[DFT (r2SCAN)] AuGaV (P4/nmm, #129): number of electrons in occupied 4p states per Ga atom = 2.5, mean energy of the filled gallium 4p states measured from the Fermi level = -3.78 eV
[r2SCAN+rVV10] C13H6F4I2N2S (P-1, #2): number of electrons in occupied 3p states per S atom = 4.4, occupied S 3p band center relative to the valence band maximum = -1.89 eV, number of electrons in occupied 5p states per I atom = 4.9, occupied I 5p band center relative to the valence band maximum = -2.16 eV, number of electrons in occupied 2p states per F atom = 5.2, occupied F 2p band center relative to the valence band maximum = -6.98 eV
[DFT (r2SCAN)] Ba2Au4Ga3Al (P-4m2): number of electrons in occupied 5p states per Ba atom = 6.0, mean energy of the filled barium 5p states measured from the Fermi level = -13.47 eV, number of electrons in occupied 5d states per Au atom = 9.6, mean energy of the filled gold 5d states measured from the Fermi level = -4.95 eV, number of electrons in occupied 4s states per Ga atom = 1.5, mean energy of the filled gallium 4s states measured from the Fermi level = -6.12 eV
[DFT (r2SCAN)] NdZn5 (P6/mmm, #191): number of electrons in occupied 5d states per Nd atom = 3.1, mean energy of the filled neodymium 5d states measured from the Fermi level = -2.15 eV, number of electrons in occupied 3d states per Zn atom = 10, mean energy of the filled zinc 3d states measured from the Fermi level = -7.66 eV
[DFT (r2SCAN)] AuLaPdSn (P63mc, #186): number of electrons in occupied 5d states per Au atom = 9.6, mean energy of the filled gold 5d states measured from the Fermi level = -4.90 eV, number of electrons in occupied 5s states per Sn atom = 1.4, mean energy of the filled tin 5s states measured from the Fermi level = -7.59 eV, number of electrons in occupied 5p states per Sn atom = 2.9, mean energy of the filled tin 5p states measured from the Fermi level = -2.67 eV
[DFT (r2SCAN)] HfPd6Al5 (Immm): number of electrons in occupied 5d states per Hf atom = 2.8, mean energy of the filled hafnium 5d states measured from the Fermi level = -3.66 eV, number of electrons in occupied 4d states per Pd atom = 9.3, mean energy of the filled palladium 4d states measured from the Fermi level = -4.17 eV, number of electrons in occupied 3p states per Al atom = 2.2, mean energy of the filled aluminum 3p states measured from the Fermi level = -4.09 eV
[DFT (r2SCAN)] Sc3CrC3 (Cmcm): number of electrons in occupied 3d states per Sc atom = 1.7, number of electrons in occupied 3d states per Cr atom = 5.0, mean energy of the filled chromium 3d states measured from the Fermi level = -2.66 eV, number of electrons in occupied 2p states per C atom = 3.4, mean energy of the filled carbon 2p states measured from the Fermi level = -2.77 eV
[DFT (r2SCAN)] Ba3Pt4As4 (Immm): number of electrons in occupied 4p states per As atom = 3.9, mean energy of the filled arsenic 4p states measured from the Fermi level = -3.34 eV
[r2SCAN+rVV10] CCsI14Zr6 (Cmce, #64): number of electrons in occupied 5p states per Cs atom = 6.0, occupied Cs 5p band center relative to the valence band maximum = -9.65 eV, number of electrons in occupied 4d states per Zr atom = 3.0, occupied Zr 4d band center relative to the valence band maximum = -3.20 eV, number of electrons in occupied 2p states per C atom = 3.3, occupied C 2p band center relative to the valence band maximum = -4.05 eV
[r2SCAN+U] NpO6SrZr (P-31c, #163): number of electrons in occupied 2p states per O atom = 4.7, occupied O 2p band center relative to the valence band maximum = -2.10 eV
[r2SCAN+rVV10] LaAs3S6 (P21/m): number of electrons in occupied 5d states per La atom = 1.9, number of electrons in occupied 4f states per La atom = 0.2, occupied La 4f band center relative to the valence band maximum = -1.69 eV, number of electrons in occupied 4s states per As atom = 1.9, occupied As 4s band center relative to the valence band maximum = -10.12 eV, number of electrons in occupied 4p states per As atom = 2.6
[r2SCAN+U+rVV10] Cl4K2Mn (P21/c, #14): number of electrons in occupied 3p states per K atom = 6.0, occupied K 3p band center relative to the valence band maximum = -11.77 eV, number of electrons in occupied 3d states per Mn atom = 5.2, occupied Mn 3d band center relative to the valence band maximum = -2.32 eV, number of electrons in occupied 3p states per Cl atom = 5.7, occupied Cl 3p band center relative to the valence band maximum = -1.74 eV
[DFT (r2SCAN)] As4K2SiZn3 (C222, #21): number of electrons in occupied 3p states per K atom = 6.0, occupied K 3p band center relative to the valence band maximum = -14.67 eV, number of electrons in occupied 3d states per Zn atom = 10, occupied Zn 3d band center relative to the valence band maximum = -7.22 eV, number of electrons in occupied 3p states per Si atom = 2.5, number of electrons in occupied 4s states per As atom = 1.8
[r2SCAN+U] BaNiO6Ru (C2, #5): number of electrons in occupied 2p states per O atom = 4.9, occupied O 2p band center relative to the valence band maximum = -3.03 eV
[DFT (r2SCAN)] CoCuRhV (F-43m, #216): number of electrons in occupied 3d states per V atom = 3.9, mean energy of the filled vanadium 3d states measured from the Fermi level = -2.35 eV, number of electrons in occupied 3d states per Co atom = 7.8, mean energy of the filled cobalt 3d states measured from the Fermi level = -2.17 eV, number of electrons in occupied 4d states per Rh atom = 8.3, mean energy of the filled rhodium 4d states measured from the Fermi level = -3.26 eV
[r2SCAN+rVV10] In4SnSe4 (Pa-3): number of electrons in occupied 5s states per In atom = 1.1, occupied In 5s band center relative to the valence band maximum = -5.05 eV, number of electrons in occupied 5p states per In atom = 1.6, number of electrons in occupied 5s states per Sn atom = 1.3, occupied Sn 5s band center relative to the valence band maximum = -6.81 eV, number of electrons in occupied 5p states per Sn atom = 2.8